First-principles data

Compound, Space group, Case, Method, Remark, Result
LiInTe2, I-42d, "(110) surface, atoms: as cut, against: water", "HSE06, as a correction to r2SCAN+rVV10", -, ionisation potential at the HSE06 level 5.42 eV; E_vac − E_C (HSE06) 2.95 eV
YTiSbO6, "P312, trigonal", "(2-1-12) surface, against: Si", "HSE06, as a correction to r2SCAN+rVV10", about 0.7 eV less on a face of like energy, ionisation potential at the HSE06 level 8.52 eV; E_vac − E_C (HSE06) 3.88 eV
MnReSbO7, "P-3, trigonal", (0001) surface, "HSE06, as a correction to r2SCAN+U+rVV10", -, "ionisation potential at the HSE06 level 8.75 eV; E_vac − E_CBM (HSE06, most stable face) 5.61 eV"
lanthanum lutetium oxide LaLuO3, "Pnma, orthorhombic", (100) surface, "HSE06, as a correction to r2SCAN", -, ionisation potential at the HSE06 level 6.45 eV; E_vac − E_C (HSE06) 0.08 eV